Simulation summary

YPd<sub>0.238</sub>Ni<sub>0.762</sub>Al [No. 189], statistically disordered mixed crystal by r2SCAN meta-GGA -> E<sub>form</sub> -0.66 eV/atom
BaMo3O10 [P21/c] by r2SCAN meta-GGA -> E<sub>form</sub> -2.36 eV/atom
V<sub>0.5</sub>Cr<sub>0.5</sub>O<sub>2</sub> [No. 65], statistically disordered mixed crystal by r2SCAN+U (remark: The cell didn't keep the structure that is given, since the atoms of one kind of site moved 0.22 Å together, so its values are those of a distorted form) -> E<sub>form</sub> -2.32 eV/atom
Nb<sub>0.75</sub>Sc<sub>0.25</sub>B<sub>2</sub> [No. 191], statistically disordered mixed crystal by r2SCAN meta-GGA -> E<sub>form</sub> -0.87 eV/atom
Ca<sub>0.25</sub>La<sub>0.75</sub>Ni<sub>2</sub>Ge<sub>2</sub> [No. 139], statistically disordered mixed crystal by r2SCAN meta-GGA -> E<sub>form</sub> -0.66 eV/atom
Ba<sub>0.375</sub>Sr<sub>0.625</sub>Cu<sub>2</sub>O<sub>2</sub> [No. 141], statistically disordered mixed crystal by r2SCAN meta-GGA -> E<sub>form</sub> -1.51 eV/atom
Cu<sub>17</sub>In<sub>2</sub> [No. 166] by r2SCAN meta-GGA -> E<sub>form</sub> 0.07 eV/atom
FeRhO3 [R-3c], random alloy by r2SCAN+U -> E<sub>form</sub> -1.32 eV/atom